1. (1 0 0)-oriented Fe4Co3Pd surface [I4/mmm, #139], d_slab = 3.8 Å: HSE06 (remark: doubtful: it includes the strain energy of another functional's geometry) surface energy σ 2.1 J m-2
2. (11-20)-oriented Ag6Cu surface [R-3, #148], d_slab = 11.2 Å: HSE12 DOS near E_F (about ±0.2 eV) 0.248 states/eV per atom
3. rock-salt TiC [Fm-3m], Re substituting for Ti, 1 in 16: r2SCAN (remark: doubtful) energy of substitution 2.3 eV
4. (11-20)-oriented InTeS2 surface [R-3m, #166], d_slab = 13.2 Å: BLYP (remark: doubtful: it includes the strain energy of another functional's geometry) surface energy σ 0.1 J m-2
5. Hf2ZrTiTe8 [C2/m]: rVV10 DOS near E_F (about ±0.4 eV) 0.406 states/eV per atom
6. (1 0 0)-oriented Ta5Au surface [Cmmm, #65], d_slab = 6.9 Å: MS-B86bl (remark: doubtful: it includes the strain energy of another functional's geometry) surface energy σ 2.7 J m-2
7. B5P2As2Sb [R3m, #160], As-site Bi (site 2 of 2), 1-in-6 replacement: HSE06 (remark: doubtful: it includes the strain energy of another functional's geometry) energy of substitution 2.5 eV
8. (0 0 1)-oriented ordered RuGe0.5Si0.5 surface [P2_1, #4], d_slab = 4.8 Å: HSE06 WF 4.8 eV